SCAN0 run on ordered GeI0.5Br1.5 (P-3m1) (remark: doubtful: it includes the strain energy of another functional's geometry) finished: formation energy referenced to the P-3m1 phases of GeI2 and GeBr2 = 4.111 meV per atom